First-principles data

[DFT (r2SCAN)] cubic MgPdZnZr (110) (space group F-43m, No. 216), 18.3 Å thin film: specific surface energy = 1.51 J m⁻²
[MACE-MPA-0 (machine-learned potential)] tetragonal AuCu4Y5 (110) (space group P4/mmm, No. 123), 9.8 Å thin film: specific surface energy = 0.92 J m⁻²
[DFT-PBEsol] tetragonal Cd2InNaS4 (100) (space group I-42m, No. 121), 15.1 Å thin film: specific surface energy = 0.57 J m⁻²
[DFT-PBEsol] tetragonal AgBiCl6Rb2 (100) (space group I4/m, No. 87), 11.0 Å thin film: specific surface energy = 0.20 J m⁻²
[PET-OMat-S (machine-learned potential)] Y8Al (space group I4/mmm), (101) surface, 8.7 Å film: specific surface energy = 0.90 J m⁻²
[DFT (r2SCAN)] MgCd3ZnTe5 (space group R3m), (11-20) surface, 6.8 Å film: specific surface energy = 0.31 J m⁻²
[DFT (r2SCAN)] rhombohedral AuPt2Sn4 (10-11) (space group R-3m, No. 166), 11.3 Å thin film: specific surface energy = 0.67 J m⁻²
[HISS] orthorhombic AlBP2 (100) (space group Pmn2_1, No. 31), 12.1 Å thin film (remark: doubtful: it includes the strain energy of another functional's geometry): specific surface energy = 0.60 J m⁻²
[hybrid DFT (HSE06)] tetragonal BaIrNiSi2 (100) (space group I-4m2, No. 119), 4.0 Å thin film (remark: doubtful: it includes the strain energy of another functional's geometry): specific surface energy = 1.25 J m⁻²
[hybrid DFT (HSE06)] orthorhombic AlIrMo (001) (space group Imma, No. 74), 11.2 Å thin film (remark: doubtful: it includes the strain energy of another functional's geometry): specific surface energy = 2.13 J m⁻²
[DFT-PBEsol] trigonal Cl6CsMnV (11-20) (space group P312, No. 149), 12.6 Å thin film: specific surface energy = 0.16 J m⁻²
[LDA (VWN)] monoclinic Br3CsPd (110) (space group C2/c, No. 15), 12.7 Å thin film (remark: doubtful: it includes the strain energy of another functional's geometry): specific surface energy = 0.16 J m⁻²